compound & symmetry & functional & formation energy per atom [eV per atom] \\
\hline
Ruddlesden–Popper Sr3Ti2O7 & I4/mmm & DFT-PBEsol & -3.23 \\